DFT results

With PBE, we obtain for the (110) surface of Zn2GeO4 (space group I-42d) (5.0 Å film) (remark: doubtful: it includes the strain energy of another functional's geometry) a surface energy per unit area of 0.68 J/m^2.

Calculations on ZnSnAsP (space group Cc) with PBEsol yield a G_Hill of 36.57 GPa, an aggregate Young's modulus Y (VRH) of 92.78 GPa, a Voigt-Reuss-Hill Poisson ratio ν_VRH of 0.269, a longitudinal sound speed in the polycrystalline material of 4.759 km/s, an aggregate shear-wave velocity V_S of 2.677 km/s and a θ_D from elastic constants of 309.2 K.

With PBEsol, we obtain for NbGaO4(010) surface (space group Cmmm) (film thickness 10.0 Å) an EA of 5.55 eV.

With PBEsol, we obtain for a substitutional arsenic impurity at the germanium site (site 2 of 2) in GeSi6 (space group Cm) (substitution level 1/6) (remark: doubtful: it relaxed to a cell whose proportions differ from the given one's by over 8%) an energy of substitution of 0.47 eV.

Calculations on zinc-blende CdTe(110) surface (space group F-43m) (film thickness 11.7 Å) with PBE yield a calculated band gap of 1.24 eV. Measurements on bulk CdTe (zincblende, F-43m) find a band gap of 1.49 eV (298 K, direct).

Calculations on ZrAs2 (space group Pnma) with WC yield a density of electronic states g(E) within roughly 0.4 eV on either side of the Fermi level of 0.193 states/eV per atom.

With PBE, we obtain for MoN(10-10) surface (space group P6_3/mmc) (film thickness 5.0 Å) an E_vac − E_F of 4.44 eV. In the lab, MoN (phase not stated) shows a work function of 5.33 eV (capacitor top electrode material).

Calculations on 1T-CrTe2 with PBEsol yield a density of electronic states g(E) within roughly 0.2 eV on either side of the Fermi level of 0.534 states/eV per atom, an average Fermi velocity of 4.992 10⁵ m/s, a spin polarization near the Fermi level of 44.97 % and a highest spin magnetic moment among all atomic sites of 2.614 Bohr magnetons.